the aqueous equilibrium [TeO(OH)5]⁻ + C6H8O7 ⇌ [Te(C6H5O7)(OH)4]⁻ + 2 H2O (ligand, in any protonation state: citrate) was studied in PBE0-D3(BJ)/SMD//B3LYP-D4 with 12 explicit outer waters (remark: not checked against measurements, and ωB97M-V/SMD's mean absolute error on binding constants is 1.8 log units), where its log_10 K (25 °C) equals 3.9.
Within ωB97M-V/SMD//B3LYP-D4 with 12 explicit outer waters, [HfCl(OH)5]²⁻(aq) + Cl⁻(aq) + H⁺(aq) ⇌ [HfCl2(OH)4]²⁻(aq) + H2O (remark: not checked against measurements, and ωB97M-V/SMD's mean absolute error on binding constants is 1.8 log units) is found to have a log_10 K (25 °C) of 2.4 and a ΔG° of reaction at 25 °C of -13.9 kJ mol⁻¹.
the complexation of aqueous [MoO2(OH)2(H2O)] by C2H4O3 to form [MoO2(C2H3O3)(OH)(H2O)] with loss of H2O (ligand, in any protonation state: glycolate) was studied in LC-ωPBE-D3(BJ)/SMD//B3LYP-D4 with no outer waters (remark: not checked against measurements, and ωB97M-V/SMD's mean absolute error on binding constants is 8.1 log units), where its log_10 K (25 °C) equals 2.0.
the exchange equilibrium [WO2(HPO4)(OH)2(H2O)]^2- + H3PO4 <=> [WO2(HPO4)(H2PO4)(OH)(H2O)]^2- + H2O in aqueous medium (ligand, in any protonation state: phosphate) was studied in DLPNO-CCSD(T)/CBS//B3LYP-D4 plus ωB97M-V/SMD solvation with no outer waters (remark: not checked against measurements, and ωB97M-V/SMD's mean absolute error on binding constants is 8.1 log units), where its log_10 K (25 °C) equals 10.0.
Within PBE0-D3(BJ)/SMD//B3LYP-D4 with 12 explicit outer waters, the binding of C3H4O4 to [WO4]²⁻ in water to give [WO2(C3H2O4)(OH)2]²⁻ (ligand, in any protonation state: malonate) (remark: not checked against measurements, and ωB97M-V/SMD's mean absolute error on binding constants is 1.8 log units) is found to have a log_10 K (25 °C) of 4.1.
the equilibrium in water between reactants [NbO(OH)4(H2O)]⁻ + H4SiO4 and products [NbO(H3SiO4)(OH)3(H2O)]⁻ + H2O (ligand, in any protonation state: silicate) was studied in ωB97M-V/C-PCM//B3LYP-D4 with no outer waters (remark: not checked against measurements, and ωB97M-V/SMD's mean absolute error on binding constants is 8.1 log units), where its log_10 K (25 °C) equals 5.3.
the aqueous equilibrium [TiO(H2O)5]²⁺ + HSO4⁻ + H⁺ ⇌ [Ti(SO4)(H2O)5]²⁺ + H2O (ligand, in any protonation state: sulfate) was studied in ωB97M-V/SMD//B3LYP-D4 with 12 explicit outer waters (remark: not checked against measurements, and ωB97M-V/SMD's mean absolute error on binding constants is 1.8 log units; a species may have a lower form), where its log_10 K (25 °C) equals -5.5 and its ΔG° of reaction at 25 °C equals 31.4 kJ mol⁻¹.
the ligand exchange [TaO(OH)3(H2O)2] + Cl⁻ + H⁺ ⇌ [TaCl(OH)4(H2O)] + H2O in water was studied in PBE0-D3(BJ)/SMD//B3LYP-D4 with 12 explicit outer waters (remark: not checked against measurements, and ωB97M-V/SMD's mean absolute error on binding constants is 1.8 log units), where its log_10 K (25 °C) equals -0.5.
the aqueous equilibrium [Zr(OH)4(H2O)2] + C2H4O3 ⇌ [Zr(C2H2O3)(OH)2(H2O)3] + H2O (ligand, in any protonation state: glycolate) was studied in ωB97M-V/SMD//B3LYP-D4 with 12 explicit outer waters (remark: not checked against measurements, and ωB97M-V/SMD's mean absolute error on binding constants is 1.8 log units), where its log_10 K (25 °C) equals 10.3 and its ΔG° of reaction at 25 °C equals -58.8 kJ mol⁻¹.
Within ωB97M-V/C-PCM//B3LYP-D4 with no outer waters, the aqueous equilibrium [GeF2(OH)3]⁻ + HF ⇌ [GeF3(OH)2]⁻ + H2O (remark: not checked against measurements, and ωB97M-V/SMD's mean absolute error on binding constants is 8.1 log units) is found to have a log_10 K (25 °C) of 5.6.
Within LC-ωPBE-D3(BJ)/SMD//B3LYP-D4 with no outer waters, the complexation of aqueous [TiF(OH)3(H2O)2] by HF to form [TiF2(OH)2(H2O)2] with loss of H2O (remark: not checked against measurements, and ωB97M-V/SMD's mean absolute error on binding constants is 8.1 log units) is found to have a log_10 K (25 °C) of 10.9.
Within r2SCAN-D4/SMD//B3LYP-D4 with no outer waters, the aqueous equilibrium [WO2(OH)2(H2O)2] + HF ⇌ [WO2F(OH)(H2O)2] + H2O (remark: not checked against measurements, and ωB97M-V/SMD's mean absolute error on binding constants is 8.1 log units) is found to have a log_10 K (25 °C) of 7.5.
the exchange equilibrium [SiO2(OH)2]^2- + C3H6O3 <=> [SiO(C3H4O3)(OH)2]^2- + H2O in aqueous medium (ligand, in any protonation state: L-lactate) was studied in r2SCAN-D4/SMD//B3LYP-D4 with no outer waters (remark: not checked against measurements, and ωB97M-V/SMD's mean absolute error on binding constants is 8.1 log units), where its log_10 K (25 °C) equals 14.9.
Within ωB97M-V/SMD//B3LYP-D4 with 12 explicit outer waters plus a DLPNO-CCSD(T) correction found without them, the exchange equilibrium [Si(C2H4NO2)(OH)5]^2- + C2H5NO2 <=> [Si(C2H4NO2)2(OH)4]^2- + H2O in aqueous medium (ligand, in any protonation state: glycinate) (remark: not checked against measurements, and ωB97M-V/SMD's mean absolute error on binding constants is 1.8 log units) is found to have a log_10 K (25 °C) of -0.7.
Within LC-ωPBE-D3(BJ)/SMD//B3LYP-D4 with no outer waters, the complex formation equilibrium C2H4O2 + [Zr(OH)2(H2O)6]²⁺ ⇌ [Zr(C2H3O2)(OH)(H2O)6]²⁺ + H2O in aqueous medium (ligand, in any protonation state: acetate) (remark: not checked against measurements, and ωB97M-V/SMD's mean absolute error on binding constants is 8.1 log units) is found to have a log_10 K (25 °C) of 1.9.
Within DLPNO-CCSD(T)/CBS//B3LYP-D4 plus ωB97M-V/SMD solvation with no outer waters, the aqueous equilibrium [GeF4(OH)(H2O)]⁻ + HF ⇌ [GeF5(H2O)]⁻ + H2O (remark: not checked against measurements, and ωB97M-V/SMD's mean absolute error on binding constants is 8.1 log units) is found to have a log_10 K (25 °C) of 6.4.
[TaO(OH)4(H2O)]⁻(aq) + Cl⁻(aq) + H⁺(aq) ⇌ [TaOCl(OH)3(H2O)]⁻(aq) + H2O was studied in PBE0-D3(BJ)/SMD//B3LYP-D4 with 12 explicit outer waters (remark: not checked against measurements, and ωB97M-V/SMD's mean absolute error on binding constants is 1.8 log units), where its log_10 K (25 °C) equals 3.8.
Within ωB97M-V/C-PCM//B3LYP-D4 with no outer waters, [TaO(OH)3(H2O)2](aq) + C6H8O7 ⇌ [Ta(C6H6O7)(OH)3(H2O)](aq) + 2 H2O (ligand, in any protonation state: citrate) (remark: not checked against measurements, and ωB97M-V/SMD's mean absolute error on binding constants is 8.1 log units) is found to have a log_10 K (25 °C) of 13.1.
Within DLPNO-CCSD(T)/CBS//B3LYP-D4 plus ωB97M-V/SMD solvation with no outer waters, the reaction [TaF4(OH)(H2O)] + HF ⇌ [TaF5(H2O)2] in aqueous solution (remark: not checked against measurements, and ωB97M-V/SMD's mean absolute error on binding constants is 8.1 log units) is found to have a log_10 K (25 °C) of -0.5.
Within r2SCAN-D4/SMD//B3LYP-D4 with no outer waters, the aqueous equilibrium [Ge(OH)4] + H3PO4 ⇌ [Ge(H2PO4)(OH)3(H2O)] (ligand, in any protonation state: phosphate) (remark: not checked against measurements, and ωB97M-V/SMD's mean absolute error on binding constants is 8.1 log units) is found to have a log_10 K (25 °C) of -1.1.
Within ωB97M-V/SMD//B3LYP-D4 with 12 explicit outer waters, the aqueous equilibrium [TiOCl3(OH)]²⁻ + Cl⁻ + H⁺ ⇌ [TiOCl4(H2O)]²⁻ (remark: not checked against measurements, and ωB97M-V/SMD's mean absolute error on binding constants is 1.8 log units) is found to have a log_10 K (25 °C) of 1.2 and a ΔG° of reaction at 25 °C of -6.8 kJ mol⁻¹.
the reaction [Zr(O2)(OH)2(H2O)2] + H2O2 ⇌ [Zr(O2)2(H2O)4] in aqueous solution (ligand, in any protonation state: peroxide) was studied in DLPNO-CCSD(T)/CBS//B3LYP-D4 plus ωB97M-V/SMD solvation with no outer waters (remark: not checked against measurements, and ωB97M-V/SMD's mean absolute error on binding constants is 8.1 log units), where its log_10 K (25 °C) equals 3.5.
Within ωB97M-V/SMD//B3LYP-D4 with 12 explicit outer waters, the aqueous equilibrium [WO3(OH)]⁻ + C2H5NO2 ⇌ [WO2(C2H4NO2)(OH)2]⁻ (ligand, in any protonation state: glycinate) (remark: not checked against measurements, and ωB97M-V/SMD's mean absolute error on binding constants is 1.8 log units) is found to have a log_10 K (25 °C) of 4.4 and a ΔG° of reaction at 25 °C of -25.2 kJ mol⁻¹.
Within r2SCAN-D4/SMD//B3LYP-D4 with 12 explicit outer waters, the binding of C3H4O4 to [SiO2(OH)2]²⁻ in water to give [Si(C3H2O4)(OH)4]²⁻ (ligand, in any protonation state: malonate) (remark: not checked against measurements, and ωB97M-V/SMD's mean absolute error on binding constants is 1.8 log units; a species often fell apart among outer waters) is found to have a log_10 K (25 °C) of 2.6.
Within ωB97M-V/SMD//B3LYP-D4 with 12 explicit outer waters plus a DLPNO-CCSD(T) correction found without them, [Ge(C2O4)(OH)2(H2O)2](aq) + C2H2O4 ⇌ [Ge(C2O4)2(H2O)2](aq) + 2 H2O (ligand, in any protonation state: oxalate) (remark: not checked against measurements, and ωB97M-V/SMD's mean absolute error on binding constants is 1.8 log units) is found to have a log_10 K (25 °C) of 7.0.
Within r2SCAN-D4/SMD//B3LYP-D4 with no outer waters, the complexation equilibrium VO2(H2O)4⁺ + C4H6O6 = VO2(C4H6O6)(H2O)3⁺ + H2O in aqueous medium (ligand, in any protonation state: L-tartrate) (remark: not checked against measurements, and ωB97M-V/SMD's mean absolute error on binding constants is 8.1 log units) is found to have a log_10 K (25 °C) of -3.8.
Within r2SCAN-D4/SMD//B3LYP-D4 with 12 explicit outer waters, the complexation of aqueous [Ta(H3SiO4)(OH)4(H2O)] by H4SiO4 to form [Ta(H3SiO4)2(OH)3(H2O)] with loss of H2O (ligand, in any protonation state: silicate) (remark: not checked against measurements, and ωB97M-V/SMD's mean absolute error on binding constants is 1.8 log units) is found to have a log_10 K (25 °C) of -2.0.
the ligand exchange [TiCl3(OH)(H2O)2] + Cl⁻ + H⁺ ⇌ [TiCl4(H2O)2] + H2O in water was studied in PBE0-D3(BJ)/SMD//B3LYP-D4 with no outer waters and a literature proton hydration energy (remark: not checked against measurements, and ωB97M-V/SMD's mean absolute error on binding constants is 8.1 log units), where its log_10 K (25 °C) equals 2.8.
the aqueous equilibrium [Ti(OH)4(H2O)2] + C4H4O4 ⇌ [TiO(C4H2O4)(H2O)3] + 2 H2O (ligand, in any protonation state: maleate) was studied in r2SCAN-D4/SMD//B3LYP-D4 with 12 explicit outer waters (remark: not checked against measurements, and ωB97M-V/SMD's mean absolute error on binding constants is 1.8 log units), where its log_10 K (25 °C) equals 3.9.
Within LC-ωPBE-D3(BJ)/SMD//B3LYP-D4 with no outer waters, the complexation of aqueous [NbOF2(OH)(H2O)2] by HF to form [NbOF3(H2O)2] with loss of H2O (remark: not checked against measurements, and ωB97M-V/SMD's mean absolute error on binding constants is 8.1 log units) is found to have a log_10 K (25 °C) of 7.6.
Within PBE0-D3(BJ)/SMD//B3LYP-D4 with 12 explicit outer waters, the aqueous equilibrium [SiO(OH)3]⁻ + HF ⇌ [SiF(OH)4]⁻ (remark: not checked against measurements, and ωB97M-V/SMD's mean absolute error on binding constants is 1.8 log units) is found to have a log_10 K (25 °C) of -0.1.
the complexation of aqueous [Sn(OH)4(H2O)2] by H4SiO4 to form [Sn(H3SiO4)(OH)3(H2O)2] with loss of H2O (ligand, in any protonation state: silicate) was studied in ωB97M-V/SMD//B3LYP-D4 with no outer waters (remark: not checked against measurements, and ωB97M-V/SMD's mean absolute error on binding constants is 8.1 log units), where its log_10 K (25 °C) equals 1.7 and its ΔG° of reaction at 25 °C equals -9.7 kJ mol⁻¹.